At the DFT-HSE06 level, a Be_Al-V_N pair in wurtzite aluminum nitride (charge -1, spin 1/2, about Cs symmetry, nucleus: N with 4 Al at 1.86 to 1.94 Å, 4.78 Å from the atom with the most spin, mean of 2 alike) (remark: the sign means little, as η is near 1) shows a ¹⁴N nuclear quadrupole coupling constant of 0.20 MHz and an asymmetry of the EFG tensor of 0.98.

At the PBEsol on HSE06 geometries level, the Pt_i defect in wurtzite gallium nitride (charge +3, spin 1/2, about C1 symmetry, nucleus: N with 4 Ga at 1.96 to 2.03 Å and 1 Pt at 2.39 Å, 2.39 Å from the atom with the most spin) (remark: this charge is never the stable one; the sign means little, as η is near 1) shows a ¹⁴N nuclear quadrupole coupling constant of 1.22 MHz.

At the r²SCAN on HSE06 geometries level, an Al_B-Si_B pair in hexagonal boron nitride (at the measured lattice, charge 0, spin 1/2, about C1 symmetry, nucleus: N with 2 B at 1.43 to 1.44 Å and 1 Si at 1.71 Å, 1.71 Å from the atom with the most spin) shows a ¹⁴N nuclear quadrupole coupling constant of -1.01 MHz and an atomic spin population (Voronoi partitioning) of 0.053 electrons.